Simulation summary

* Ti63Bi [No. 42]: r²SCAN net spin moment 0.00 μB/atom
* Ca2ZrO4 [Pbca]: r²SCAN net spin moment 0.00 μB/atom
* Ni7PdSi8 [No. 2], dilute Al dopant: r²SCAN solution energy of Al relative to its pure element -0.46 eV, E_sol(Al) at the solubility limit 0.40 eV, ΔV_rel(Al) 1.1 Å^3
* FeCo3Al2 [P4/mmm], (102) surface: r²SCAN surface energy per unit area 2.59 J m⁻²
* Sc2Zr5O13 [No. 146]: PBEsol D_calc 5.53 g cm⁻³, energy relative to competing phases 36 meV atom⁻¹; vs measured: Sc2Zr5O13 (R-3): density 5420 kg/m³
* CrPd23Sb12Te12 [No. 146]: r²SCAN calculated E_gap 0.00 eV
* La2MgNiO6 [No. 148]: r2SCAN+U ΔE_f -2.83 eV per atom
* (010) Sc2SiSe surface [No. 63]: r2SCAN+rVV10 surface energy per unit area 0.49 J m⁻²
* Ta8Nb8C6F [No. 156], no spin: r²SCAN mean atomic volume 14.5 A^3/atom
* Ca3Hg2 [No. 127]: r2SCAN+rVV10 elongation ratio of the Wulff shape 1, Wulff shape flatness 1.022, percentage of total facet area from the dominant form in the equilibrium morphology 33 %, average surface energy γ_avg of the Wulff particle 0.76 J m⁻², energy of formation of a 5 nm nanocrystal -0.338 eV per atom, equilibrium morphology sphericity 0.97
* Ga7Ti8AsF48 [P-1]: r2SCAN+U mean atomic volume 12.7 A^3/atom
* MgCd3S4 [No. 31]: a fit to the RPA's screening (on r2SCAN's bands) range-separation parameter of the model dielectric function 1.22 Å⁻¹
* CrUO4 [No. 60]: HSE06 calculated smallest valence-to-conduction band separation at the same k-point 3.45 eV, D_calc 8.10 g cm⁻³, energy relative to competing phases -6 meV atom⁻¹
* Sc2Hf3BN4 [No. 12]: r²SCAN net spin moment 0.00 μB/atom
* CuPt-ordered In2SbAs: r2SCAN+rVV10 ΔE_f -0.25 eV per atom
* (001) Nb5GaC2 surface [No. 71]: r²SCAN surface energy per unit area 2.05 J m⁻²
* Ca7FeRu16O48 [No. 162]: r²SCAN K_0 114 GPa
* HfBeBi [P4/nmm]: r2SCAN+rVV10 ΔE_f 0.23 eV per atom
* rhombohedral C60 polymer (C) [No. 166], (01-15) surface plane: r2SCAN+rVV10 surface energy per unit area 0.09 J m⁻²; vs measured: C (graphite, P63/mmc): mean surface energy 0.11 J/m² (powder)
* (212) ZrZnAl2 surface [No. 123]: r²SCAN E_vac − E_F 4.15 eV
* (130) Ti3GaO surface [No. 63]: r²SCAN energy of fluorine adsorption with the regularized-restored SCAN (r²SCAN) functional -2.788 eV
* BaPd(SeO3)2 [No. 15]: r²SCAN D_calc 4.77 g cm⁻³, energy relative to competing phases -2 meV atom⁻¹, cohesive energy (E_coh) 4.20 eV per atom
* Ag2Ga2TeSe3 [No. 5]: r2SCAN+rVV10 D_calc 5.77 g cm⁻³, energy relative to competing phases 10 meV atom⁻¹, cohesive energy (E_coh) 3.31 eV per atom
* (001) MgHg2CdS4 surface [No. 121]: HSE06, as a correction to r2SCAN+rVV10 E_vac − E_VBM (HSE06) 6.38 eV, depth of the HSE06 conduction band edge below the vacuum level at the most stable surface 4.65 eV
* Y8TiN6 [R-3]: r2SCAN+rVV10 D_calc 5.36 g cm⁻³, energy relative to competing phases 133 meV atom⁻¹, cohesive energy (E_coh) 6.07 eV per atom
* (10-17) Fe3CoGa surface [No. 166]: r2SCAN+rVV10 surface energy per unit area 2.45 J m⁻²
* SnIr2O6 [No. 12]: r2SCAN+rVV10 ΔE_f -1.15 eV per atom
* (213) AgZn2InO4 surface [No. 121]: r²SCAN surface energy per unit area 1.04 J m⁻²
* Ir7Sn4B3 [P63/m]: r²SCAN ΔE_f -0.30 eV per atom
* alacranite (As8S9), gap: G0W0, wavelength: 589, thickness: 500: an independent-particle absorption spectrum (r2SCAN+rVV10, shifted to G0W0's gap) calculated absorption onset relative to the band gap 0.22 eV, n(589 nm) 2.71, refractive-index anisotropy at 589 nm 0.099; vs measured: refractive index 2.52 (alacranite, at 589 nm, greatest principal value)
* Sr6Cu3N5 [No. 105], sulfur at an interstitial site (S_i): r²SCAN relaxation volume of one S interstitial 47.3 Å^3, change in total cell magnetisation on addition of one sulfur atom 2 Bohr magnetons
* M'-type GdTaO4: HSE06 calculated smallest valence-to-conduction band separation at the same k-point 6.09 eV, D_calc 8.79 g cm⁻³, energy relative to competing phases -59 meV atom⁻¹